{"formula": "Cu2MgSiTeSe3", "sg": "Cm", "xc": "r2SCAN+SOC", "VB split-off energy [eV]": 0.20, "energy separation of the spin-split valence bands [meV]": 0.00, "valence-band spin-splitting coefficient α [eV Å]": 0.14, "CB spin splitting [meV]": 0.00, "linear spin-splitting coefficient of the conduction band [eV Å]": 0.20}